Simulation summary

| compound | space group | case | functional | remark | surface energy [J/m2] |
|---|---|---|---|---|---|
| RbMgBi(100) slab | P4/nmm, tetragonal | 7.4 Å film | r2SCAN | - | 0.41 |
| MoRh$_2$Al(110) slab | P4/mmm, tetragonal | 9.9 Å film | r2SCAN | - | 2.63 |
| Sc8FeCu2 | C2/m | (110) surface, 13.4 Å film | HSE06 | doubtful: it includes the strain energy of another functional's geometry | 1.56 |
| Au$_4$In$_2$SnSb(100) slab | I4/mmm, tetragonal | 14.0 Å film | HSE06 | doubtful: it includes the strain energy of another functional's geometry | 0.43 |